Calculated properties

When BP (R-3m) is calculated with MS2, the energy difference ΔE with respect to the zincblende phase is 113.1 meV per atom.
When beryllium selenide (#164) is calculated with PET-MAD-S 1.6+D3(BJ) (machine-learned potential), the energy difference ΔE with respect to the zincblende phase is 102.9 meV per atom.
When NiAs-type MgTe (P63/mmc) is calculated with r²SCAN, the energy difference ΔE with respect to the zincblende phase is 60.04 meV per atom.
When SiGe (#187) is calculated with GGA-PBEsol, the energy difference ΔE with respect to the zincblende phase is 7.61 meV per atom.
When wurtzite gallium monophosphide is calculated with HSE (remark: doubtful: it includes the strain energy of another functional's geometry), the energy difference ΔE with respect to the zincblende phase is 9.47 meV per atom.
When wurtzite magnesium selenide (#186) is calculated with LDA, the energy difference ΔE with respect to the zincblende phase is -5.32 meV per atom.
We ran RPA@r2SCAN on wurtzite AlSb (P63mc) and found that its energy difference ΔE with respect to the zincblende phase is 6.03 meV per atom.
We ran WC on wurtzite beryllium monoxide (#186) and found that its energy difference ΔE with respect to the zincblende phase is -7.10 meV per atom.
We ran PET-OMat-S (machine-learned potential) on boron monoarsenide (#194) and found that its energy difference ΔE with respect to the zincblende phase is 1033 meV per atom.
When 2H-aluminum monophosphide is calculated with RPA@r2SCAN, the energy difference ΔE with respect to the zincblende phase is 4.67 meV per atom.
We ran PET-OMAD-S (machine-learned potential) on SC16 gallium monoarsenide (#205) and found that its energy difference ΔE with respect to the zincblende phase is 118.6 meV per atom.
When wurtzite BeTe (P63mc) is calculated with rSCAN, the energy difference ΔE with respect to the zincblende phase is 6.74 meV per atom.
When gallium(III) antimonide (#136) is calculated with PET-OMAD-S (machine-learned potential), the energy difference ΔE with respect to the zincblende phase is 77.07 meV per atom.
We ran WC on 2H-zinc monoselenide (remark: doubtful: it includes the strain energy of another functional's geometry) and found that its energy difference ΔE with respect to the zincblende phase is 4.38 meV per atom.
When cinnabar (HgS) (P3221) is calculated with vdW-DF-C09, the energy difference ΔE with respect to the zincblende phase is -64.46 meV per atom.
When wurtzite aluminium arsenide is calculated with GFN1-xTB (tight binding), the energy difference ΔE with respect to the zincblende phase is -0.11 meV per atom.